Crystal	Symmetry	Method	Remark	Formation energy per atom [eV atom⁻¹]
MgHf₄InN₂	P6̄m2, hexagonal	PBEsol	-	-1.0
SrLa₂Ir₆Si₆	Fmmm, orthorhombic	PBEsol	doubtful: it relaxed to a cell whose proportions differ from the given one's by over 8%	-1.0
LaLuO3	P3m1	SevenNet-0 (machine-learned potential)	-	-3.5
Ca₂Pd₄InSn	P3̄m1, trigonal	rMS-RPBEl	doubtful: it includes the strain energy of another functional's geometry	-0.7
Sn₅CdTe₆	C2/m, monoclinic	PET-MAD-S 1.6 (machine-learned potential)	-	-0.3
ordered Ba₀.₇₅Ca₀.₂₅Te	Cmmm, orthorhombic	HSE06	-	-2.0
MgScGa	F4̄3m, cubic	r2SCAN	-	-0.4
InGa₄AlAs₅N	P3, trigonal	SCAN+rVV10	doubtful: it includes the strain energy of another functional's geometry	-0.3